Simulation summary

Formula, System, Theory, Total spin population on the Al atoms [electrons], Total spin population on the Mg atoms [electrons], Total spin population on the N atoms [electrons], Total spin population on the Zn atoms [electrons]
w-aluminium nitride, "defect pair of a magnesium-on-aluminum substitution and a zinc-on-aluminum substitution (MgAl–ZnAl), charge -1, spin 1/2, about Cs symmetry", hybrid DFT (HSE06), 0.00, 0.01, 0.94, 0.05